When the gas-phase reaction SiH4 + H2O → SiH3(OH) + H2 is calculated with transition-state theory on ωB97M-V//PBE0-D3(BJ) (remark: not checked against measurements; the barrier from the reactants' complex may be much higher), the log10 of the pseudo-first-order rate constant in s⁻¹ at 100 Pa of co-reactant and 200 °C is -13.2, the log10 of the pseudo-first-order rate constant in s⁻¹ at 100 Pa of co-reactant and 300 °C is -10.2 and the log10 of the pseudo-first-order rate constant in s⁻¹ at 100 Pa of co-reactant and 400 °C is -8.0.
We ran transition-state theory on r²SCAN-D4//PBE0-D3(BJ) on the gas-phase reaction InH3 + HF → InH2F + H2 (remark: not checked against measurements; the barrier from the reactants' complex may be much higher) and found that its log10 of the pseudo-first-order rate constant in s⁻¹ at 100 Pa of co-reactant and 200 °C is 4.9, its log10 of the pseudo-first-order rate constant in s⁻¹ at 100 Pa of co-reactant and 300 °C is 4.7 and its log10 of the pseudo-first-order rate constant in s⁻¹ at 100 Pa of co-reactant and 400 °C is 4.6.
When the gas-phase reaction TaMe5 + H2O → TaMe4(OH) + CH4 is calculated with transition-state theory on ωB97M-V//PBE0-D3(BJ) (remark: not checked against measurements; the barrier from the reactants' complex may be much higher), the log10 of the pseudo-first-order rate constant in s⁻¹ at 100 Pa of co-reactant and 200 °C is 0.9, the log10 of the pseudo-first-order rate constant in s⁻¹ at 100 Pa of co-reactant and 300 °C is 1.2 and the log10 of the pseudo-first-order rate constant in s⁻¹ at 100 Pa of co-reactant and 400 °C is 1.4.
We ran transition-state theory on ωB97M-V//PBE0-D3(BJ) on the gas-phase reaction SiHMe3 + NH3 → SiHMe2(NH2) + CH4 (remark: not checked against measurements; the barrier from the reactants' complex may be much higher) and found that its log10 of the pseudo-first-order rate constant in s⁻¹ at 100 Pa of co-reactant and 200 °C is -20.2, its log10 of the pseudo-first-order rate constant in s⁻¹ at 100 Pa of co-reactant and 300 °C is -16.2 and its log10 of the pseudo-first-order rate constant in s⁻¹ at 100 Pa of co-reactant and 400 °C is -13.4.
We ran transition-state theory on ωB97M(2)//PBE0-D3(BJ) on the gas-phase reaction SiMe3(OEt) + HF → SiMe3F + EtOH (remark: not checked against measurements; the barrier from the reactants' complex may be much higher) and found that its log10 of the pseudo-first-order rate constant in s⁻¹ at 100 Pa of co-reactant and 200 °C is -5.8, its log10 of the pseudo-first-order rate constant in s⁻¹ at 100 Pa of co-reactant and 300 °C is -4.4 and its log10 of the pseudo-first-order rate constant in s⁻¹ at 100 Pa of co-reactant and 400 °C is -3.4.
We ran transition-state theory on ωB97M(2)//PBE0-D3(BJ) on the gas-phase reaction MoOBr3 + SiH4 → Mo(O)HBr2 + SiH3Br (remark: not checked against measurements) and found that its log10 of the pseudo-first-order rate constant in s⁻¹ at 100 Pa of co-reactant and 200 °C is -4.3, its log10 of the pseudo-first-order rate constant in s⁻¹ at 100 Pa of co-reactant and 300 °C is -3.2 and its log10 of the pseudo-first-order rate constant in s⁻¹ at 100 Pa of co-reactant and 400 °C is -2.3.
When the gas-phase reaction SiMe3(NEt2) + H2O → SiMe2(NEt2)(OH) + CH4 is calculated with transition-state theory on ωB97M-V//PBE0-D3(BJ) (remark: not checked against measurements; the barrier from the reactants' complex may be much higher), the log10 of the pseudo-first-order rate constant in s⁻¹ at 100 Pa of co-reactant and 200 °C is -19.4, the log10 of the pseudo-first-order rate constant in s⁻¹ at 100 Pa of co-reactant and 300 °C is -15.8 and the log10 of the pseudo-first-order rate constant in s⁻¹ at 100 Pa of co-reactant and 400 °C is -13.2.
We ran transition-state theory on ωB97M-V//PBE0-D3(BJ) on the gas-phase reaction Cr(acac)3 + NH3 → Cr(NH2)(acac)2 + Hacac (acac: acetylacetonato) (remark: not checked against measurements; the saddle lies below the separated products; the barrier from the reactants' complex may be much higher) and found that its log10 of the pseudo-first-order rate constant in s⁻¹ at 100 Pa of co-reactant and 200 °C is -11.5, its log10 of the pseudo-first-order rate constant in s⁻¹ at 100 Pa of co-reactant and 300 °C is -8.9 and its log10 of the pseudo-first-order rate constant in s⁻¹ at 100 Pa of co-reactant and 400 °C is -7.1.
We ran transition-state theory on PBE0-D3(BJ) on the gas-phase reaction Zr(OMe)4 + H2S → Zr(OMe)3(SH) + MeOH (remark: not checked against measurements; the saddle lies below the separated products; the barrier from the reactants' complex may be much higher) and found that its log10 of the pseudo-first-order rate constant in s⁻¹ at 100 Pa of co-reactant and 200 °C is 2.4, its log10 of the pseudo-first-order rate constant in s⁻¹ at 100 Pa of co-reactant and 300 °C is 2.5 and its log10 of the pseudo-first-order rate constant in s⁻¹ at 100 Pa of co-reactant and 400 °C is 2.7.
We ran transition-state theory on ωB97M-V on the gas-phase reaction Te(OtBu)2 + H2O → Te(OH)(OtBu) + tBuOH (remark: not checked against measurements; the barrier from the reactants' complex may be much higher) and found that its log10 of the pseudo-first-order rate constant in s⁻¹ at 100 Pa of co-reactant and 200 °C is -4.5, its log10 of the pseudo-first-order rate constant in s⁻¹ at 100 Pa of co-reactant and 300 °C is -3.3 and its log10 of the pseudo-first-order rate constant in s⁻¹ at 100 Pa of co-reactant and 400 °C is -2.5.
We ran transition-state theory on ωB97M(2)//PBE0-D3(BJ) on the gas-phase reaction AlEt2Cl + HF → AlEt2F + HCl (remark: not checked against measurements; the saddle lies below the separated products; the reactants first form a complex; the barrier from the reactants' complex may be much higher) and found that its log10 of the pseudo-first-order rate constant in s⁻¹ at 100 Pa of co-reactant and 200 °C is 5.9, its log10 of the pseudo-first-order rate constant in s⁻¹ at 100 Pa of co-reactant and 300 °C is 5.3 and its log10 of the pseudo-first-order rate constant in s⁻¹ at 100 Pa of co-reactant and 400 °C is 4.9.
When the gas-phase reaction NbCl5 + HF → NbFCl4 + HCl is calculated with transition-state theory on CCSD(T)//PBE0-D3(BJ) (remark: not checked against measurements; the barrier from the reactants' complex may be much higher), the log10 of the pseudo-first-order rate constant in s⁻¹ at 100 Pa of co-reactant and 200 °C is 1.9, the log10 of the pseudo-first-order rate constant in s⁻¹ at 100 Pa of co-reactant and 300 °C is 2.1 and the log10 of the pseudo-first-order rate constant in s⁻¹ at 100 Pa of co-reactant and 400 °C is 2.3.
We ran transition-state theory on r²SCAN-D4//PBE0-D3(BJ) on the gas-phase reaction ZrCl4 + HF → ZrFCl3 + HCl (remark: not checked against measurements; the reactants first form a complex; the barrier from the reactants' complex may be much higher) and found that its log10 of the pseudo-first-order rate constant in s⁻¹ at 100 Pa of co-reactant and 200 °C is 4.8, its log10 of the pseudo-first-order rate constant in s⁻¹ at 100 Pa of co-reactant and 300 °C is 4.6 and its log10 of the pseudo-first-order rate constant in s⁻¹ at 100 Pa of co-reactant and 400 °C is 4.5.
When the gas-phase reaction ZnBr2 + H2S → ZnBr(SH) + HBr is calculated with transition-state theory on CCSD(T)//PBE0-D3(BJ) (remark: not checked against measurements; the saddle lies below the separated products; the barrier from the reactants' complex may be much higher), the log10 of the pseudo-first-order rate constant in s⁻¹ at 100 Pa of co-reactant and 200 °C is -1.2, the log10 of the pseudo-first-order rate constant in s⁻¹ at 100 Pa of co-reactant and 300 °C is -0.3 and the log10 of the pseudo-first-order rate constant in s⁻¹ at 100 Pa of co-reactant and 400 °C is 0.4.
We ran transition-state theory on ωB97M(2)//PBE0-D3(BJ) on the gas-phase reaction Sb(NEtMe)3 + H2O → Sb(NEtMe)2(OH) + HNEtMe (remark: not checked against measurements; the barrier from the reactants' complex may be much higher) and found that its log10 of the pseudo-first-order rate constant in s⁻¹ at 100 Pa of co-reactant and 200 °C is -1.1, its log10 of the pseudo-first-order rate constant in s⁻¹ at 100 Pa of co-reactant and 300 °C is -0.5 and its log10 of the pseudo-first-order rate constant in s⁻¹ at 100 Pa of co-reactant and 400 °C is -0.1.
When the gas-phase reaction SnMe(NMe2)3 + HF → SnMeF(NMe2)2 + HNMe2 is calculated with transition-state theory on CCSD(T)//PBE0-D3(BJ) (remark: not checked against measurements; the reactants first form a complex; the barrier from the reactants' complex may be much higher), the log10 of the pseudo-first-order rate constant in s⁻¹ at 100 Pa of co-reactant and 400 °C is 6.4.
When the gas-phase reaction Al(OEt)3 + H2S → Al(OEt)2(SH) + EtOH is calculated with transition-state theory on ωB97M(2)//PBE0-D3(BJ) (remark: not checked against measurements; the saddle lies below the separated products; the reactants first form a complex; the barrier from the reactants' complex may be much higher), the log10 of the pseudo-first-order rate constant in s⁻¹ at 100 Pa of co-reactant and 200 °C is 3.9, the log10 of the pseudo-first-order rate constant in s⁻¹ at 100 Pa of co-reactant and 300 °C is 3.6 and the log10 of the pseudo-first-order rate constant in s⁻¹ at 100 Pa of co-reactant and 400 °C is 3.4.
When the gas-phase reaction Ge(OiPr)4 + HF → GeF(OiPr)3 + iPrOH is calculated with transition-state theory on PBE0-D3(BJ) (remark: not checked against measurements; the barrier from the reactants' complex may be much higher), the log10 of the pseudo-first-order rate constant in s⁻¹ at 100 Pa of co-reactant and 200 °C is 0.3, the log10 of the pseudo-first-order rate constant in s⁻¹ at 100 Pa of co-reactant and 300 °C is 0.7 and the log10 of the pseudo-first-order rate constant in s⁻¹ at 100 Pa of co-reactant and 400 °C is 1.0.
When the gas-phase reaction HfCp(NMe2)3 + HF → HfCpF(NMe2)2 + HNMe2 is calculated with transition-state theory on ωB97M-V//PBE0-D3(BJ) (remark: not checked against measurements; the reactants first form a complex; the barrier from the reactants' complex may be much higher; at the collision or kT/h limit), the log10 of the pseudo-first-order rate constant in s⁻¹ at 100 Pa of co-reactant and 200 °C is 6.9.
When the gas-phase reaction Pt(MeCp)Me3 + SiH4 → Pt(MeCp)HMe2 + SiH3Me is calculated with transition-state theory on r²SCAN-D4//PBE0-D3(BJ) (remark: not checked against measurements; oxidative addition wasn't searched), the log10 of the pseudo-first-order rate constant in s⁻¹ at 100 Pa of co-reactant and 200 °C is -13.9, the log10 of the pseudo-first-order rate constant in s⁻¹ at 100 Pa of co-reactant and 300 °C is -11.1 and the log10 of the pseudo-first-order rate constant in s⁻¹ at 100 Pa of co-reactant and 400 °C is -9.2.
We ran transition-state theory on ωB97M-V//PBE0-D3(BJ) on the gas-phase reaction Ru(EtCp)(dmpd) + H2O → Ru(dmpd)(OH) + EtCpH (dmpd: 2,4-dimethylpentadienyl) (remark: not checked against measurements; the saddle lies below the separated products; the barrier from the reactants' complex may be much higher) and found that its log10 of the pseudo-first-order rate constant in s⁻¹ at 100 Pa of co-reactant and 200 °C is -18.2, its log10 of the pseudo-first-order rate constant in s⁻¹ at 100 Pa of co-reactant and 300 °C is -14.7 and its log10 of the pseudo-first-order rate constant in s⁻¹ at 100 Pa of co-reactant and 400 °C is -12.1.
We ran transition-state theory on ωB97M(2)//PBE0-D3(BJ) on the gas-phase reaction W(NtBu)2(NMe2)2 + HF → W(NtBu)2F(NMe2) + HNMe2 (remark: not checked against measurements; the reactants first form a complex; the barrier from the reactants' complex may be much higher) and found that its log10 of the pseudo-first-order rate constant in s⁻¹ at 100 Pa of co-reactant and 200 °C is 4.5, its log10 of the pseudo-first-order rate constant in s⁻¹ at 100 Pa of co-reactant and 300 °C is 4.1 and its log10 of the pseudo-first-order rate constant in s⁻¹ at 100 Pa of co-reactant and 400 °C is 3.7.
We ran transition-state theory on r²SCAN-D4//PBE0-D3(BJ) on the gas-phase reaction TiCp2Cl2 + H2O → TiCp2Cl(OH) + HCl (remark: not checked against measurements; the barrier from the reactants' complex may be much higher) and found that its log10 of the pseudo-first-order rate constant in s⁻¹ at 100 Pa of co-reactant and 200 °C is -7.0, its log10 of the pseudo-first-order rate constant in s⁻¹ at 100 Pa of co-reactant and 300 °C is -5.4 and its log10 of the pseudo-first-order rate constant in s⁻¹ at 100 Pa of co-reactant and 400 °C is -4.4.
We ran transition-state theory on CCSD(T)//ωB97M-V on the gas-phase reaction Se(OtBu)2 + NH3 → Se(NH2)(OtBu) + tBuOH (remark: not checked against measurements; the barrier from the reactants' complex may be much higher) and found that its log10 of the pseudo-first-order rate constant in s⁻¹ at 100 Pa of co-reactant and 200 °C is -15.1, its log10 of the pseudo-first-order rate constant in s⁻¹ at 100 Pa of co-reactant and 300 °C is -12.1 and its log10 of the pseudo-first-order rate constant in s⁻¹ at 100 Pa of co-reactant and 400 °C is -9.9.
We ran transition-state theory on ωB97M-V//PBE0-D3(BJ) on the gas-phase reaction B(OiPr)3 + HF → BF(OiPr)2 + iPrOH (remark: not checked against measurements; the barrier from the reactants' complex may be much higher) and found that its log10 of the pseudo-first-order rate constant in s⁻¹ at 100 Pa of co-reactant and 200 °C is -4.4, its log10 of the pseudo-first-order rate constant in s⁻¹ at 100 Pa of co-reactant and 300 °C is -3.1 and its log10 of the pseudo-first-order rate constant in s⁻¹ at 100 Pa of co-reactant and 400 °C is -2.3.
We ran transition-state theory on PBE0-D3(BJ) on the gas-phase reaction SiMe2Cl2 + H2O → SiMeCl2(OH) + CH4 (remark: not checked against measurements; the barrier from the reactants' complex may be much higher) and found that its log10 of the pseudo-first-order rate constant in s⁻¹ at 100 Pa of co-reactant and 200 °C is -17.5, its log10 of the pseudo-first-order rate constant in s⁻¹ at 100 Pa of co-reactant and 300 °C is -14.0 and its log10 of the pseudo-first-order rate constant in s⁻¹ at 100 Pa of co-reactant and 400 °C is -11.6.
When the gas-phase reaction HfCp2Me2 + H2O → HfCp2Me(OH) + CH4 is calculated with transition-state theory on CCSD(T)//PBE0-D3(BJ) (remark: not checked against measurements; the barrier from the reactants' complex may be much higher), the log10 of the pseudo-first-order rate constant in s⁻¹ at 100 Pa of co-reactant and 200 °C is -2.7, the log10 of the pseudo-first-order rate constant in s⁻¹ at 100 Pa of co-reactant and 300 °C is -2.0 and the log10 of the pseudo-first-order rate constant in s⁻¹ at 100 Pa of co-reactant and 400 °C is -1.4.
When the gas-phase reaction Ge(NMe2)4 + H2S → Ge(NMe2)3(SH) + HNMe2 is calculated with transition-state theory on PBE0-D3(BJ) (remark: not checked against measurements; the barrier from the reactants' complex may be much higher), the log10 of the pseudo-first-order rate constant in s⁻¹ at 100 Pa of co-reactant and 200 °C is -4.1, the log10 of the pseudo-first-order rate constant in s⁻¹ at 100 Pa of co-reactant and 300 °C is -3.0 and the log10 of the pseudo-first-order rate constant in s⁻¹ at 100 Pa of co-reactant and 400 °C is -2.2.
When the gas-phase reaction Ru(hfac)2 + H2O → Ru(OH)(hfac) + Hhfac (hfac: hexafluoroacetylacetonato) is calculated with transition-state theory on ωB97M(2)//PBE0-D3(BJ) (remark: not checked against measurements; the saddle lies below the separated products; a ground state's spin is unsure; a lower saddle may have been missed; the barrier from the reactants' complex may be much higher), the log10 of the pseudo-first-order rate constant in s⁻¹ at 100 Pa of co-reactant and 200 °C is -12.4, the log10 of the pseudo-first-order rate constant in s⁻¹ at 100 Pa of co-reactant and 300 °C is -9.8 and the log10 of the pseudo-first-order rate constant in s⁻¹ at 100 Pa of co-reactant and 400 °C is -8.0.
When the gas-phase reaction MoO2Br2 + SiH4 → MoO2HBr + SiH3Br is calculated with transition-state theory on ωB97M(2)//PBE0-D3(BJ) (remark: not checked against measurements), the log10 of the pseudo-first-order rate constant in s⁻¹ at 100 Pa of co-reactant and 200 °C is -9.7, the log10 of the pseudo-first-order rate constant in s⁻¹ at 100 Pa of co-reactant and 300 °C is -7.5 and the log10 of the pseudo-first-order rate constant in s⁻¹ at 100 Pa of co-reactant and 400 °C is -5.9.
We ran transition-state theory on ωB97M-V//PBE0-D3(BJ) on the gas-phase reaction AlMeCl2 + HF → AlMeFCl + HCl (remark: not checked against measurements; the saddle lies below the separated products; the reactants first form a complex; the barrier from the reactants' complex may be much higher) and found that its log10 of the pseudo-first-order rate constant in s⁻¹ at 100 Pa of co-reactant and 300 °C is 6.3 and its log10 of the pseudo-first-order rate constant in s⁻¹ at 100 Pa of co-reactant and 400 °C is 5.8.
We ran transition-state theory on ωB97M-V//PBE0-D3(BJ) on the gas-phase reaction SiHMe(OEt)2 + HF → SiMeF(OEt)2 + H2 (remark: not checked against measurements; the barrier from the reactants' complex may be much higher) and found that its log10 of the pseudo-first-order rate constant in s⁻¹ at 100 Pa of co-reactant and 200 °C is -8.4, its log10 of the pseudo-first-order rate constant in s⁻¹ at 100 Pa of co-reactant and 300 °C is -6.5 and its log10 of the pseudo-first-order rate constant in s⁻¹ at 100 Pa of co-reactant and 400 °C is -5.2.